compound  symmetry  case  method  remark  result
SnCSi2O8  P3m1, no. 156  -  PBEsol  -  cell volume per atom 17.5 Å³ per atom
Li2CdSiO4  C222_1, no. 20  -  SCAN  -  electron band mass 0.49 m0
h-boron nitride  P6_3/mmc, no. 194  ε_biax = -1% in the (0001) plane  rev-vdW-DF2  -  minimum optical phonon frequency ω_min at the Γ point (imaginary modes negative) 34.24 cm⁻¹
Zr2Ti2Si3Ge  Pm  +2.4% biaxial strain in the (100) plane  PET-OMat-S (machine-learned potential)  -  energy difference ΔE with respect to the unstrained lattice 14.11 meV per atom; ⟨σ_∥⟩ (tension positive) 5.498 GPa
Sb2Te3  R-3m  at 8 GPa  PET-MAD-S 1.6+D3(BJ) (machine-learned potential)  -  minimum optical phonon frequency ω_min at the Γ point (imaginary modes negative) 68.03 cm⁻¹
Ni4Bi3Sb  P-6m2, no. 187  uniaxially strained by +1.5% along [1-100]  PET-MAD-S 1.6 (machine-learned potential)  -  energy difference ΔE with respect to the unstrained lattice 1.470 meV per atom; uniaxial tensile stress (negative in compression) 1.689 GPa
TaMoCo2  Cmmm, no. 65  +3.6% shear deformation between [001] and [100]  PBEsol  doubtful: the k-mesh, or the interpolation on it, may be too coarse  D(E) averaged from about 0.2 eV below to about 0.2 eV above E_F 0.928 states/eV per atom; mean Fermi velocity ⟨v_F⟩ 3.943 10⁵ m/s
WMo2  Fmmm, no. 69  uniaxially strained by +2% along [001]  EAM (force field)  -  energy difference ΔE with respect to the unstrained lattice 6.706 meV per atom; uniaxial tensile stress (negative in compression) 6.837 GPa
Fe2IrPd  P4/mmm, no. 123  +1.6% biaxial strain in (001), no Poisson relaxation  r2SCAN  doubtful: the average over energy may be far from the value at the Fermi level itself, and can even change the other way  D(E) averaged from about 0.4 eV below to about 0.4 eV above E_F 0.570 states/eV per atom
HgTaO3  Pm-3m, no. 221  -  SevenNet-0 (machine-learned potential)  -  v_L (polycrystal) 4.846 km/s; polycrystalline shear wave velocity 2.368 km/s; elastic-constant Debye temperature T_D 336.3 K
LuCo4B  P6/mmm, no. 191  -  LDA  doubtful: it includes the strain energy of another functional's geometry  formation enthalpy -0.37 eV per atom
NaLaZr2O6  P4/mmm  -  SevenNet-l3i5 (machine-learned potential)  -  second-order elastic constant C44 48.12 GPa; Voigt-Reuss-Hill Poisson ratio ν_VRH 0.310; v_L (polycrystal) 6.988 km/s; polycrystalline shear wave velocity 3.663 km/s; elastic-constant Debye temperature T_D 501.7 K